We ran r2SCAN+rVV10 on C₄H₇N₅O in P1̄ and found that its average Bader charge of C is 1.18 e, its average Bader charge of H is 0.31 e, its average Bader charge of O is -1.23 e and its average Bader charge of N is -1.13 e.